Calculations on Mn7Si3O14 (space group P2_1) with r²SCAN+U shifted to the HSE06 gap yield a computed onset above band gap of 0.08 eV, an onset of direct absorption at 10 per μm of 2.96 eV, a direct absorption at 589 nm of 0.00 per μm and an efficiency of an ideal solar cell 0.5 μm thick by direct absorption of 15.6 %.
Calculations on Cs2MnNp2S6 (space group C2/m) with r²SCAN+rVV10 shifted to the HSE06 gap yield a computed onset above band gap of 0.02 eV, an onset of direct absorption at 10 per μm of 2.36 eV, a direct absorption at 589 nm of 0.00 per μm and an efficiency of an ideal solar cell 0.5 μm thick by direct absorption of 17.8 %.
With r²SCAN+U shifted to the HSE06 gap, we obtain for Rb2WF6 (space group P-3m1) a computed onset above band gap of 4.03 eV, an onset of direct absorption at 10 per μm of 6.32 eV, a direct absorption at 589 nm of 0.15 per μm and an efficiency of an ideal solar cell 0.5 μm thick by direct absorption of 1.1 %.
With r²SCAN shifted to the HSE06 gap, we obtain for Sr10CuRu4O20 (space group I4/m) a computed onset above band gap of 0.11 eV, an onset of direct absorption at 10 per μm of 1.13 eV, a direct absorption at 589 nm of 19 per μm and an efficiency of an ideal solar cell 0.5 μm thick by direct absorption of 24.4 %.
Calculations on Cs3K2AuAs2 (space group R-3m) with r²SCAN+rVV10 shifted to the HSE06 gap yield a computed onset above band gap of 0.27 eV, an onset of direct absorption at 10 per μm of 2.46 eV, a direct absorption at 589 nm of 4.6 per μm and an efficiency of an ideal solar cell 0.5 μm thick by direct absorption of 19.0 %.
With r²SCAN shifted to the HSE06 gap+SOC, we obtain for NaPb2LaS4 (space group I4/mmm) a computed onset above band gap of 0.12 eV, an onset of direct absorption at 10 per μm of 1.73 eV, a direct absorption at 589 nm of 20 per μm and an efficiency of an ideal solar cell 0.5 μm thick by direct absorption of 19.4 %.
Calculations on PdSe2 (palladium diselenide) (space group C2/c) with r²SCAN shifted to the HSE06 gap yield a computed onset above band gap of 0.05 eV, an onset of direct absorption at 10 per μm of 1.16 eV, a direct absorption at 589 nm of 54 per μm and an efficiency of an ideal solar cell 0.5 μm thick by direct absorption of 22.2 %.
Calculations on GaVMo3S8 (space group R3m) with r²SCAN shifted to the HSE06 gap yield a computed onset above band gap of 0.00 eV, an onset of direct absorption at 10 per μm of 0.70 eV, a direct absorption at 589 nm of 23 per μm and an efficiency of an ideal solar cell 0.5 μm thick by direct absorption of 14.0 %.